First-principles data

Calculations on SiGe (space group F-43m) doped with 3.7×10²⁰ cm⁻³ Mg occupying 1.56% of the Ge sublattice (ordered alloy, neutral dopants in a periodic supercell, undoped r2SCAN lattice parameters, without SOC) with TASK on r2SCAN geometries (remark: not checked against measurements; its carriers are neither clearly free nor bound; the valence band edge is ill-defined) yield a doping-induced valence-band-edge shift ΔEv for the lowest split component (minority spin) of -0.281 eV, a minority-spin spectral weight carried by the lowest level arising from the splitting of the valence band maximum (VBM) of 42 %, a doping-induced shift of the second-lowest level of the split valence band edge (minority spin) of 0.323 eV and a spectral weight of the next-to-lowest minority-spin level formed by the splitting of the top of the valence band of 56 %.
Calculations on GaN:Ca (P6₃mc) with [Ca] = 6.1×10²⁰ cm⁻³ (1.39% of Ga sites) (periodic dopants in charge state q = 0, undoped lattice parameters from r2SCAN, w/o SOC) with DFT-r2SCAN (remark: not checked against measurements; its carriers are neither clearly free nor bound; the valence band edge is ill-defined) yield a doping-induced valence-band-edge shift ΔEv for the lowest split component (minority spin) of -0.089 eV, a minority-spin spectral weight carried by the lowest level arising from the splitting of the valence band maximum (VBM) of 32 %, a doping-induced shift of the second-lowest level of the split valence band edge (minority spin) of 0.072 eV and a spectral weight of the next-to-lowest minority-spin level formed by the splitting of the top of the valence band of 64 %.